DFT results

dissociation of adsorbed AlH(CH3)2 into adsorbed Al(CH3)2 and H on the Cl-covered, Al-terminated RuAl(100) surface (5.6 Cl nm⁻²), supercell area of 1.07 nm² by harmonic transition-state theory on optB88-vdW//rev-vdW-DF2 (remark: the same calculation in rev-vdW-DF2 missed its lab check on clean surfaces' barriers; the barrier may be too high, as the path starts above the reactants' lowest state; the search may have missed a lower arrangement of the layer) → log10 of the rate constant of the forward reaction in s⁻¹ at 200 °C 5.0, log10 of the rate constant of the forward reaction in s⁻¹ at 300 °C 6.5, log10 of the rate constant of the forward reaction in s⁻¹ at 400 °C 7.6, log10 of the reverse reaction rate per site in s⁻¹ at unit coverages and 300 °C 5.6, log10 of the reactive sticking probability at 300 °C, assuming no blocking by the layer 0.0
the reaction CHC* + O* → C2* + OH* on Ir(100) by harmonic transition-state theory on r2SCAN+rVV10//rev-vdW-DF2 (remark: the same calculation in rev-vdW-DF2 missed its lab check on barriers) → log10 of the forward rate constant in s⁻¹ at 200 °C, per site at unit coverages 1.2, log10 of the forward rate constant in s⁻¹ at 300 °C, per site at unit coverages 3.3, log10 of the forward rate constant in s⁻¹ at 400 °C, per site at unit coverages 4.8, log10 of the reverse reaction rate per site in s⁻¹ at unit coverages and 300 °C 9.4
the reaction HCOOH* → CHOH* + O* on Rh(211) precovered with 2.8 CH2CHCH2 per nm², 1.07 nm² cell by harmonic transition-state theory on RPBE//rev-vdW-DF2 (remark: the barrier may be too high, as the path starts above the reactants' lowest state; the layer rearranges into a higher form than its reference, and a lower one may exist; the reactant is unbound in this method, so this means little) → log10 of the rate constant of the forward reaction in s⁻¹ at 200 °C -4.3, log10 of the rate constant of the forward reaction in s⁻¹ at 300 °C -1.4, log10 of the rate constant of the forward reaction in s⁻¹ at 400 °C 0.6
reaction Ru(Me-amd)2(CO)2* → Ru(CH3NC(CH3)NCH2)(Me-amd)(CO)2* + H* on Ru(0001) precovered with 5.0 CH3 per nm², 1.59 nm² cell, Me-amd: N,N'-dimethylacetamidinate by harmonic transition-state theory on RPBE//rev-vdW-DF2 (remark: may be too fast, as any rise to the separated fragments isn't counted; the reactant is unbound in this method, so this means little) → log10 of the rate constant of the forward reaction in s⁻¹ at 200 °C 9.3, log10 of the rate constant of the forward reaction in s⁻¹ at 300 °C 10.1, log10 of the rate constant of the forward reaction in s⁻¹ at 400 °C 10.6
the reaction HCl* → Cl* + H* on Mo(321) precovered with 7.2 Cl per nm², 1.11 nm² cell by harmonic transition-state theory on RPBE//rev-vdW-DF2 (remark: the saddle has no imaginary mode on a rigid slab; the saddle is mainly another motion than the bond's breaking; the reactant is unbound in this method, so this means little) → log10 of the rate constant of the forward reaction in s⁻¹ at 200 °C 10.7, log10 of the rate constant of the forward reaction in s⁻¹ at 300 °C 10.9, log10 of the rate constant of the forward reaction in s⁻¹ at 400 °C 11.1